When the hafnium tungsten oxide HfWO4 in Pc is calculated with r²SCAN (remark: doubtful: it includes the strain energy of another functional's geometry), the alloy formation enthalpy from the P21/c parent compounds HfO2 and WO2 is 77.25 meV/atom. When a neutral S antisite on the Se site (S_Se) (site 1 of 3) in ordered TaWS2.5Se1.5 in Cm (24-site supercell) is calculated with PBE+D3(BJ), the mean outward relaxation of the nearest neighbours around the defect is -0.061 angstrom and the maximum host-atom displacement is 0.067 angstrom. We ran GGA-PBEsol on an In atom occupying a Ge lattice site (In_Ge) in ordered Ge0.25Si0.75 in P-4m2 (substituted fraction x = 1/8) (remark: doubtful) and found that its substitutional energy is 1.1 eV. We ran GGA-PBEsol on body-centered cubic lithium metal and found that its bulk modulus is 14 GPa. Measurements on it find a bulk modulus of 12 GPa (298 K).